First-principles data

Within hybrid DFT (HSE06), Cu₄Ge₂TeSSe₄ (space group Cm) (-3% (010) biaxial strain) is found to have a longest distance from Te to its first shell of neighbours of 2.603 Å and a strain normal to the (010) plane of 2.444 %.

C$_{12}$H$_8$N$_2$Te$_4$ (space group P$\bar{1}$) was studied in r2SCAN+D3(BJ), where its longest distance from Te to its first shell of neighbours equals 2.064 Å.

Within r2SCAN+D3(BJ), W$_2$MoS$_4$Te$_2$ (space group Cm) (+2% uniaxial strain along [010]) is found to have a longest distance from Te to its first shell of neighbours of 2.718 Å and a mean transverse strain of -0.412 %.

C14H4Te12 (space group P-1) was studied in HSE06+D3, where its longest distance from Te to its first shell of neighbours equals 2.106 Å.

Ag$_4$TeSe$_2$ (space group P1) (-1% uniaxial strain along [100]) was studied in DFT (PBEsol), where its longest distance from Te to its first shell of neighbours equals 2.918 Å and its mean transverse strain equals 0.424 %.

Within DFT (r2SCAN), Ag2SiTe3 (space group Imm2) (-1.5% uniaxial strain along [100]) is found to have a longest distance from Te to its first shell of neighbours of 2.795 Å.

Within DFT (r2SCAN), Sn$_2$Cd$_2$Se$_3$Te (space group C2/m) (at 1.5 GPa) is found to have a longest distance from Te to its first shell of neighbours of 3.075 Å and a change in volume of -2.527 %.

TiTe$_3$ (space group P2$_1$/m) (+3% uniaxial strain along [100]) was studied in r2SCAN+D3(BJ), where its longest distance from Te to its first shell of neighbours equals 3.471 Å and its mean transverse strain equals -0.338 %.

Within HSE06+D3, alpha-As2Te3 (space group C2/m) (-0.8% biaxial strain in the (100) plane) is found to have a longest distance from Te to its first shell of neighbours of 3.274 Å and a strain normal to the (100) plane of 0.453 %.

Be2Zn2STe3 (space group Pmm2) (at 0.5 GPa) was studied in hybrid DFT (HSE06), where its longest distance from Te to its first shell of neighbours equals 2.602 Å and its change in volume equals -1.019 %.

Cu$_2$SnTe$_3$ (space group Cmc2$_1$) (-1% biaxial strain in the (001) plane) was studied in DFT (r2SCAN), where its longest distance from Te to its first shell of neighbours equals 2.878 Å and its strain normal to the (001) plane equals 0.565 %.

Ag$_5$Te$_2$Se (space group C2/c) (+2.4% biaxial strain in the (001) plane) was studied in DFT (r2SCAN), where its longest distance from Te to its first shell of neighbours equals 3.026 Å and its strain normal to the (001) plane equals -1.247 %.

Within HSE06+D3, ZrSnTe$_4$ (space group Cmc2$_1$) (+0.75% uniaxial strain along [010]) is found to have a longest distance from Te to its first shell of neighbours of 3.073 Å.

ZrSeTe (space group P2$_1$/m) (at 8 GPa) was studied in r2SCAN+D3(BJ), where its longest distance from Te to its first shell of neighbours equals 2.836 Å and its change in volume equals -16.35 %.